At the r²SCAN level, FeRhF [No. 10] shows an EFG tensor eigenvalue Vzz for Fe of -4.84 ×10²¹ V/m², an EFG asymmetry parameter η at the Fe site of 0.03, an EFG tensor eigenvalue Vzz for Rh of 7.10 ×10²¹ V/m² and an EFG asymmetry parameter η at the Rh site of 0.03. According to r²SCAN, CeGdAs [No. 139] has an EFG tensor eigenvalue Vzz for Gd of -3.29 ×10²¹ V/m², an EFG asymmetry parameter η at the Gd site of 0.06, a Gd quadrupolar coupling constant CQ (absolute value) of 101 MHz, a max. NQR freq. (Gd) of 50.5 MHz, an EFG tensor eigenvalue Vzz for As of 1.33 ×10²¹ V/m² and an EFG asymmetry parameter η at the As site of 0.02.